Calculated properties

formula  space group  functional  formation energy referenced to the F-43m phases of ZnSe and ZnS [meV per atom]
Zn2SeS  P-4m2  AM05  10.29
cubic Zn4SeS3  P-43m  Stillinger-Weber (force field)  11.78